{"formula": "monoclinic SiGe₃C₄", "sg": "Cm, #8", "xc": "DFT (PBEsol)", "formation energy [eV per atom]": 0.21}
{"formula": "tetragonal Ti-Ga-Sn compound Ti₄Ga₅Sn", "sg": "P4/m, #83", "case": "(110) facet, 9.0 Å film", "xc": "HSE06 hybrid DFT", "remark": "doubtful: it includes the strain energy of another functional's geometry", "surface energy [J/m²]": 2.02}
{"formula": "rhombohedral Fe-Co compound Fe₅Co₃", "sg": "R3̄m, #166", "case": "ruthenium substitutional on iron (next to 5 Co and 3 Fe), 1 in 20", "xc": "r2SCAN meta-GGA", "substitution energy [eV]": 0.59}
{"formula": "orthorhombic cadmium zinc telluride Cd₄Zn₃Te₇", "sg": "Imm2, #44", "case": "neutral copper interstitial defect, 28-atom cell, from the pure elements", "xc": "r2SCAN meta-GGA", "remark": "doubtful", "formation energy [eV]": 2.10}
{"formula": "hexagonal yttrium ruthenium antimonide Y₆RuSb₂", "sg": "P6̄2m, #189", "case": "(101̄0) facet, 14.1 Å film", "xc": "HSE06 hybrid DFT", "density of states within about 0.2 eV of the Fermi level [states/eV per atom]": 0.626}
{"formula": "monoclinic Cu₂TeSe₃", "sg": "Cc, #9", "case": "(010) facet, 5.7 Å film", "xc": "DFT (PBEsol)", "surface energy [J/m²]": 0.19}
{"formula": "HfTiNiSi3", "sg": "Amm2", "xc": "r2SCAN meta-GGA", "density of states within about 0.2 eV of the Fermi level [states/eV per atom]": 0.677}
{"formula": "orthorhombic Sc-Ta-Ru compound ScTa₂Ru", "sg": "Immm, #71", "case": "(100) facet, 9.5 Å film", "xc": "r2SCAN+SOC", "surface energy [J/m²]": 2.65}
{"formula": "cubic SiC₂N₄", "sg": "Pn3̄m, #224", "case": "silver substitutional on silicon, 1 in 4", "xc": "DFT (PBEsol)", "mean distance from the doped site to its 4 nearest neighbours [Å]": 2.013, "change in volume per atom [%]": -13.15}
{"formula": "triclinic Bi₅SbSe₂Te₇", "sg": "P1, #1", "case": "neutral bismuth vacancy defect (site 2 of 5), 30-atom cell, from the pure elements", "xc": "PET-OMat-S+D3(BJ) (machine-learned potential)", "formation energy [eV]": 2.01}
{"formula": "tetragonal Ni-Cu-Zn-Al compound NiCuZnAl", "sg": "P4mm, #99", "case": "(110) facet, 4.1 Å film", "xc": "r2SCAN+rVV10", "work function [eV]": 4.66}
{"formula": "tetragonal Cr-Co-Ga compound CrCo₄Ga₃", "sg": "P4/mmm, #123", "xc": "optB88-vdW", "density of states within about 0.4 eV of the Fermi level [states/eV per atom]": 0.721, "largest spin moment on one atom [μB]": 1.555}